{"compound": "AlGaSe3", "space_group": "Cmc2_1", "method": "r2SCAN+D3(BJ)", "effective mass of electrons [m_0]": 0.39}
{"compound": "Li2InGaS4", "space_group": "I-42m", "method": "SCAN", "effective mass of electrons [m_0]": 0.25}
{"compound": "SnHgK2S4", "space_group": "C2", "method": "TASK", "effective mass of electrons [m_0]": 0.60}
{"compound": "Mg6Ca3Sb2PAs3", "space_group": "P31m", "method": "PBEsol", "effective mass of electrons [m_0]": 0.35}
{"compound": "C4H8N2S2", "space_group": "C2/c", "system": "under 2 GPa pressure", "method": "rVV10", "effective mass of electrons [m_0]": 0.93}
{"compound": "NiRbO6I", "space_group": "P312", "system": "under 4.5 GPa pressure", "method": "r2SCAN", "effective mass of electrons [m_0]": 2.83}
{"compound": "Bi2Te2ICl", "space_group": "P3m1", "method": "GLLB-SC", "effective mass of electrons [m_0]": 0.27}
{"compound": "CH2ClI", "space_group": "Pna2_1", "method": "HSE06+D3(BJ)", "effective mass of electrons [m_0]": 1.37}
{"compound": "PbSb2O6", "space_group": "Pmma", "method": "r2SCAN", "effective mass of electrons [m_0]": 0.80}
{"compound": "BiInNa2I6", "space_group": "R3", "method": "MGGAC", "remark": "doubtful", "effective mass of electrons [m_0]": 0.83}
{"compound": "Ca2NbIrO6", "space_group": "Fm-3m", "method": "r2SCAN", "remark": "doubtful", "effective mass of electrons [m_0]": 0.37}
{"compound": "Be2Cd3STe4", "space_group": "Cm", "system": "shear strain of +3% between the [010] and [100] directions", "method": "PBEsol", "effective mass of electrons [m_0]": 0.14}
{"compound": "C16H22Br6F2N2Pb", "space_group": "P-1", "method": "BEEF-vdW", "effective mass of electrons [m_0]": 2.67}
{"compound": "ZnBeSe2", "space_group": "Cm", "system": "uniaxial [010] strain of +1.6%", "method": "PBEsol", "effective mass of electrons [m_0]": 0.17}
{"compound": "Y2Sc2InN5", "space_group": "C2/m", "method": "PBEsol", "remark": "doubtful", "effective mass of electrons [m_0]": 0.31}
{"compound": "InLaRb2O4", "space_group": "P2/m", "method": "mBJ", "effective mass of electrons [m_0]": 0.46}